Calculated properties

Crystal  Symmetry  Case  expt.  Method  Result
Si₆GeC₅  #157  substitutional Bi on the Si site (site 2 of 3), 5.56% Bi  -  DFT (r2SCAN)  length of lattice vector a 5.620 angstrom; c-axis length 5.367 angstrom; avg. dopant–NN distance (4 neighbors) 2.313 angstrom; relative change in volume per atom 4.057 %
SnPtSe₄  #10  substitutional As on the Se site (next to 1 Pt and 2 Sn), 1 in 16  -  rev-vdW-DF2  length of lattice vector a 5.294 angstrom; b 3.862 angstrom; c-axis length 6.678 angstrom; avg. dopant–NN distance (3 neighbors) 2.662 angstrom; relative change in volume per atom -2.457 %
rutile RuO₂  -  substitutional Ir on the Ru site, 1 in 8  -  DFT (PBEsol)  length of lattice vector a 4.466 angstrom; c-axis length 3.106 angstrom; avg. dopant–NN distance (6 neighbors) 1.979 angstrom; relative change in volume per atom 0.372 %
Cu₃Ga  #194  -  -  DFT (PBE)  length of lattice vector a 5.238 angstrom; c-axis length 4.235 angstrom; theoretical density 8.595 g/cm³; average distance from each atom to its closest neighbor 2.598 angstrom; shortest interatomic distance d_min 2.594 angstrom
Cs2BaHfS4  P-3m1  K substituting for Ba, 1 in 4  -  DFT (PBE)  length of lattice vector a 4.042 angstrom; c-axis length 17.36 angstrom; avg. dopant–NN distance (6 neighbors) 3.142 angstrom; relative change in volume per atom -1.300 %
WP  #187  substitutional S on the P site, 1 in 18  -  DFT (PBEsol)  length of lattice vector a 3.212 angstrom; c-axis length 3.190 angstrom; avg. dopant–NN distance (6 neighbors) 2.444 angstrom; relative change in volume per atom -0.044 %
2H-WSe2  P63/mmc  V substituting for W, under -0.5% of biaxial strain in the (0001) plane, 25% V  -  PBE+D3(BJ)  length of lattice vector a 3.264 angstrom; c-axis length 12.68 angstrom; avg. dopant–NN distance (6 neighbors) 2.469 angstrom; relative change in volume per atom -1.050 %
cubic Laves phase NaAu₂  -  substitutional Pt on the Au site, 25% Pt  -  DFT (PBE)  length of lattice vector a 7.885 angstrom; avg. dopant–NN distance (6 neighbors) 2.762 angstrom; relative change in volume per atom -3.328 %
Li3N-type Na₃N  -  substitutional O on the N site, 12.5% O  -  DFT (r2SCAN)  length of lattice vector a 4.390 angstrom; c-axis length 4.727 angstrom; avg. dopant–NN distance (8 neighbors) 2.506 angstrom; relative change in volume per atom -0.471 %
4H-SiC  #186  substitutional Ga on the Si site (site 1 of 2), 1 in 16  -  DFT (r2SCAN)  length of lattice vector a 3.085 angstrom; c-axis length 10.15 angstrom; avg. dopant–NN distance (4 neighbors) 1.994 angstrom; relative change in volume per atom 1.210 %
corundum-type In2O3  R-3c  -  a = 5.487, c = 14.51 Å (α, corundum), density = 7.31 g/cm³ (corundum type, calculated from cell)  DFT (PBE)  length of lattice vector a 5.581 angstrom; c-axis length 14.77 angstrom; theoretical density 6.945 g/cm³; average distance from each atom to its closest neighbor 2.158 angstrom; average distance d_avg from In to the 6 nearest atoms 2.224 angstrom
Cu2InGaTe4  I-4  Sn substituting for Ga, 1 in 4  -  DFT (r2SCAN)  length of lattice vector a 6.174 angstrom; c-axis length 12.35 angstrom; avg. dopant–NN distance (4 neighbors) 2.917 angstrom; relative change in volume per atom 2.075 %
SnGe₁₅  #156  -  -  DFT (r2SCAN)  length of lattice vector a 4.039 angstrom; c-axis length 26.70 angstrom
ScTaO₄  #36  -  -  DFT (PBE)  length of lattice vector a 3.751 angstrom; b 15.92 angstrom; c-axis length 5.265 angstrom; theoretical density 6.127 g/cm³; average distance from each atom to its closest neighbor 1.970 angstrom; average distance d_avg from Ta to the 6 nearest atoms 2.003 angstrom
InGa₂N₃  #186  -  -  DFT (PBEsol)  length of lattice vector a 3.292 angstrom; c-axis length 16.21 angstrom
CrTaO₄  #65  substitutional Sn on the Ta site, under -3% of biaxial strain in the (001) plane ({001} on the underlying tetragonal axes), 1 in 4  -  DFT (PBE)  length of lattice vector a 6.324 angstrom; b 6.441 angstrom; c-axis length 3.143 angstrom; avg. dopant–NN distance (6 neighbors) 2.065 angstrom; relative change in volume per atom 0.279 %
Be₃Cd₂Zn₂Te₇  #160  substitutional As on the Te site (site 1 of 7), 14.3% As  -  DFT (PBEsol)  length of lattice vector a 4.146 angstrom; c-axis length 73.42 angstrom; avg. dopant–NN distance (4 neighbors) 2.427 angstrom; relative change in volume per atom -3.828 %
Cd₄SeTe₃  #160  substitutional P on the Se site, 1 in 4  -  DFT (r2SCAN)  length of lattice vector a 4.531 angstrom; c-axis length 44.92 angstrom; avg. dopant–NN distance (4 neighbors) 2.529 angstrom; relative change in volume per atom -1.000 %
SbSeI  #62  substitutional Pb on the Sb site, 25% Pb  -  PBE+D3(BJ)  length of lattice vector a 8.849 angstrom; b 4.060 angstrom; c-axis length 10.45 angstrom; avg. dopant–NN distance (5 neighbors) 3.117 angstrom; relative change in volume per atom 1.831 %
SnBiSbTe₄  #160  -  -  rev-vdW-DF2  length of lattice vector a 4.407 angstrom; c-axis length 41.67 angstrom; theoretical density 6.824 g/cm³; average distance from each atom to its closest neighbor 3.102 angstrom; average layer-to-layer distance 13.89 angstrom
InGaS2  R3m  Ge substituting for Ga, 1 in 7  -  PBE+D3(BJ)  length of lattice vector a 3.747 angstrom; c-axis length 23.63 angstrom; avg. dopant–NN distance (4 neighbors) 2.542 angstrom; relative change in volume per atom 0.906 %
C15 TiCo₂  #227  substitutional Zr on the Ti site, 1 in 8  -  DFT (PBEsol)  length of lattice vector a 6.580 angstrom; avg. dopant–NN distance (16 neighbors) 2.801 angstrom; relative change in volume per atom 1.548 %
ZnCr₂O₂Se₂  #8  -  -  DFT (PBEsol)  length of lattice vector a 11.92 angstrom; b 6.450 angstrom; c-axis length 6.642 angstrom
LaCu₂Si₂  #139  -  a = 4.152, c = 9.932 Å (ThCr2Si2 type, powder, 300 K, X-ray diffraction)  DFT (r2SCAN)  length of lattice vector a 4.154 angstrom; c-axis length 9.869 angstrom